Crystal	System	Functional	Remark	Dopant–vacancy pair binding energy, adjacent Ni vacancy, positive if attractive [eV]	Migration barrier into a neighboring Ni vacancy [eV]
amorphous Ni$_{50}$Zr$_{50}$ with one Ni atom replaced by Ge	average over sites	DFT (r2SCAN)	not checked against measurements; a learned potential made the glass; only 2 sites gave a value; sites were chosen for an easy hop of the host's atom	0.16	0.61